DFT results

With DFT (r2SCAN), we obtain for MnRu2 in C2/m a DOS at EF of 0.74 per eV per atom.

With DFT (r2SCAN), we obtain for LaRh5Sn2 in Immm a DOS at EF of 0.67 per eV per atom.

Calculations on orthorhombic Ti8Ir7Al15 in Imm2 with DFT (r2SCAN) yield a DOS at EF of 0.53 per eV per atom.

With DFT (r2SCAN), we obtain for tetragonal HfPdAg in P4/nmm a DOS at EF of 0.30 per eV per atom.

Calculations on monoclinic Cs2Pb2PaS6 in C2/m with r2SCAN+rVV10 yield a DOS at EF of 0.48 per eV per atom.

Calculations on orthorhombic Pd8Bi2Sb in Immm with DFT (r2SCAN) yield a DOS at EF of 0.42 per eV per atom.

Calculations on tetragonal Zr6MnAg in I4/mmm with DFT (r2SCAN) yield a DOS at EF of 0.93 per eV per atom.

With DFT (r2SCAN), we obtain for monoclinic Pd6Au3Ga in P21/m a DOS at EF of 0.52 per eV per atom.

Calculations on orthorhombic Y2Nb3Ge4 in Pnma with DFT (r2SCAN) yield a DOS at EF of 0.33 per eV per atom.

Calculations on Ti2Au3Al in P2/m with DFT (r2SCAN) yield a DOS at EF of 0.46 per eV per atom.

With DFT (r2SCAN), we obtain for tetragonal Ni2RuZnN in P4/mmm a DOS at EF of 0.49 per eV per atom.

Calculations on tetragonal ScNi2Zn4 in I4/mmm with DFT (r2SCAN) yield a DOS at EF of 0.44 per eV per atom.

Calculations on monoclinic Sc4MgO in C2/c with DFT (r2SCAN) yield a DOS at EF of 0.88 per eV per atom.

With DFT (r2SCAN), we obtain for rhombohedral Hf2InB in R-3m a DOS at EF of 0.43 per eV per atom.

Calculations on ZrIr4Sn6 in I-42m with DFT (r2SCAN) yield a DOS at EF of 0.35 per eV per atom.

Calculations on tetragonal HfTiV2Ge2 in I4mm with DFT (r2SCAN) yield a DOS at EF of 0.38 per eV per atom.

Calculations on orthorhombic Cu2GaAl in Pmmn with DFT (r2SCAN) yield a DOS at EF of 0.16 per eV per atom.

With DFT (r2SCAN), we obtain for Ni3Co3Se8 in R-3m a DOS at EF of 0.48 per eV per atom.

Calculations on NbPt8Zn2 in C2/m with DFT (r2SCAN) yield a DOS at EF of 0.73 per eV per atom.

Calculations on Rb5Hg3F12 in P-62m with DFT (r2SCAN) yield a DOS at EF of 0.39 per eV per atom.

With DFT (r2SCAN), we obtain for monoclinic HfMn2Pd8 in C2/m a DOS at EF of 0.44 per eV per atom.

With DFT (r2SCAN), we obtain for Cu3Au3Al2 in Immm a DOS at EF of 0.29 per eV per atom.

Calculations on hexagonal Hf in P63/mmc with DFT (r2SCAN) yield a DOS at EF of 1.04 per eV per atom.

Calculations on tetragonal Ti2Pt9Cu in P4/mmm with DFT (r2SCAN) yield a DOS at EF of 0.82 per eV per atom.